DFT results

| formula | space group | system | functional | remark | E_f [eV per atom] | lab value |
|---|---|---|---|---|---|---|
| AgAu₆Al₅ intermetallic | P3m1, No. 156 | - | GGA-PBEsol | - | -0.15 | - |
| TiC | P63/mmc | - | DFT-LDA | - | -0.63 | TiC (Fm-3m): formation enthalpy = -183.4 kJ/mol, or -0.9504 eV/atom (298 K) |
| Li₂BiNbO₆ (lithium bismuth niobium oxide) | Fm3̄m, No. 225 | - | r²SCAN | - | -1.85 | - |
| Na3LiZn2S4 | Imm2 | - | LAK | doubtful: it includes the strain energy of another functional's geometry | -1.16 | - |
| HfTiSi₂ (hafnium titanium silicide) | P2₁/m, No. 11 | - | PBE+SOC | doubtful: it includes the strain energy of another functional's geometry | -0.77 | - |
| cubic CuCr₂O₄ | - | - | DFT-LDA | doubtful: it includes the strain energy of another functional's geometry | -1.92 | CuCr2O4 (I41/amd): formation enthalpy = -1293 kJ/mol (298 K) |
| Nb₂AsP | Imm2, No. 44 | - | GGA-PBE | - | -0.87 | - |
| C49 ZrSi₂ | - | - | r2SCAN+SOC | doubtful: it includes the strain energy of another functional's geometry | -0.66 | formation enthalpy = -151 kJ/mol (C49, 298 K) |
| InB₃N₄ | P6̄m2, No. 187 | - | r2SCAN+rVV10 | doubtful: it includes the strain energy of another functional's geometry | 0.73 | - |
| TaSi₃C₄ | P3m1, No. 156 | - | PET-MAD-S 1.6 (machine-learned potential) | - | -0.22 | - |
| Zn₂SbAsO₇ | C2/m, No. 12 | - | GGA-PBEsol | - | -1.36 | - |
| NaAuO (sodium gold oxide) | Cmme, No. 67 | - | r²SCAN | - | -0.83 | - |
| LiInTe₂ (lithium indium telluride) | P3m1, No. 156 | - | SCAN | doubtful: it includes the strain energy of another functional's geometry | -0.64 | - |
| Ga3NPAs | P3m1 | - | DFT-LDA | doubtful: it includes the strain energy of another functional's geometry | -0.20 | - |
| cubic PbTiO3 | Pm-3m | started as Pm-3m | GGA-PBE | - | -2.25 | PbTiO3 (macedonite, P4mm): formation enthalpy = -1198.7 kJ/mol, or -2.4847 eV/atom (298.15 K) |
| CaTiCd₄Sb₄ (calcium titanium cadmium antimonide) | P2/m, No. 10 | - | RPBE | - | -0.19 | - |
| Ta₃Nb₃Sn₂ intermetallic | R32, No. 155 | - | LAK | doubtful: it includes the strain energy of another functional's geometry | -0.07 | - |
| In5GaSbBi5 | Pmm2 | - | PET-OMat-S (machine-learned potential) | doubtful: it includes the strain energy of another functional's geometry | 0.05 | - |
| GeSi2O6 | C2 | - | PBEsol+D3(BJ) | doubtful: it includes the strain energy of another functional's geometry | -2.40 | - |
| Li₆PAs | P4/mmm, No. 123 | - | GGA-PBEsol | - | -0.45 | - |
| Bi₄SeS | P3m1, No. 156 | - | r2SCAN+rVV10 | doubtful: it includes the strain energy of another functional's geometry | -0.18 | - |
| rocksalt GaP | - | - | MACE-MPA-0 (machine-learned potential) | - | -0.08 | GaP (sphalerite, F-43m): formation enthalpy = -24.9 kcal/mol, or -0.54 eV/atom (298 K, from cell with black phosphorus, emf) |
| TiC₂O₆ | C2, No. 5 | - | GGA-PBEsol | - | -1.72 | - |
| Rb₂PbPBr | Cmmm, No. 65 | - | r²SCAN | - | -0.72 | - |
| Ta₅ZrC₃Si₃ | Cm, No. 8 | - | GGA-PBEsol | - | -0.49 | - |
| AuCdSi8 | Cmmm | - | GGA-PBEsol | - | 0.21 | - |
| Tb3Ni3Ge4 | I-43d | - | GGA-PBE | - | -0.60 | - |
| VMnAlC (vanadium manganese aluminum carbide) | P3m1, No. 156 | P3m1 order with 33% unlike pairs | GGA-PBEsol | doubtful: it includes the strain energy of another functional's geometry | -0.38 | - |
| Fe₂Co₃PtNi₆ intermetallic | Pm, No. 6 | - | GGA-PBEsol | - | -0.04 | - |
| HfZr₂GeO₈ | P4̄m2, No. 115 | - | SevenNet-l3i5 (machine-learned potential) | - | -2.80 | - |
| W₂CoNi intermetallic | Pmmm, No. 47 | - | GGA-PBE | - | 0.05 | - |
| V₃Mn₃Si₂ (vanadium manganese silicide) | Pm, No. 6 | - | MACE-MPA-0 (machine-learned potential) | - | -0.44 | - |